PET-OMat-S (machine-learned potential) predicts that Ba1 Ga2 Pt1 (R-3m, rhombohedral) has a bulk modulus of 56 GPa.
PET-OMat-S (machine-learned potential) gives Cs4Cu3Ag (Pmm2) (remark: without LO-TO splitting) a highest zone-center phonon frequency of 182 cm-1.
SOGGA gives Hf₂SnC MAX phase a volume of 16.8 Å³/atom.
HSE06 gives CdSnPAs (R3m) a density of states within about 0.2 eV of the Fermi level of 0.032 states/eV per atom.